Compound	Space group	Method	Result
GeSi<sub>11</sub>C<sub>12</sub>	R3m	HSE06+D3	volume 10.2 Å³/atom
Sr<sub>5</sub>Si<sub>2</sub>BrF	I4/mcm	r²SCAN	calculated band gap 0.00 eV